compound	symmetry	system	functional	remark	result	observed
SnGe5Si2	R3m, No. 160	-	GGA-PBE	-	average DOS within approximately ±0.2 eV of the Fermi level 0.052 states/eV per atom	-
anti-CdI2-type dititanium oxide	P-3m1, No. 164	-	GGA-PBEsol	-	unit-cell edge length a 2.953 Å; unit-cell parameter c 4.728 Å; ρ 5.196 g cm⁻³; nearest-neighbor distance averaged over all atoms 2.111 Å; shortest Ti–neighbor distance in the first coordination shell 2.111 Å; longest Ti–X distance (X = first-shell neighbor) 2.111 Å	a = 2.96 Å (anti-CdI2 type, 298 K), density 5 g/cm³ (hexagonal, X-ray density)
scandium aluminum indium nitride (Sc2AlInN4)	Pmm2, No. 25	(001) in-plane biaxial strain of -0.8%	GGA-PBEsol	-	V/N 10.8 A^3/atom	-
alumotantite (aluminium tantalate)	-	(100) in-plane biaxial strain of -2%	GGA-PBE	-	longest Al–X distance (X = first-shell neighbor) 1.917 Å; perpendicular strain ε⊥ along the (100) normal 1.842 %	-
K3B2Nb3O12	P31m, No. 157	(0001) in-plane biaxial strain of +2.4%	GGA-PBEsol	-	avg. in-plane stress (+ = tension) 8.127 GPa	-
KZnAs	P63/mmc	-	DFT-LDA	-	formation energy -0.46 eV per atom	-
Ca2FeSbO6	P2_1/m, No. 11	at a pressure of 3 GPa	GGA-PBE	not the ground state	magnetic moment 0.45 μB/atom	-
zirconium tantalum niobium nitride (ZrTaNbN3)	Amm2, No. 38	-	GGA-PBEsol	-	formation energy -1.52 eV per atom	-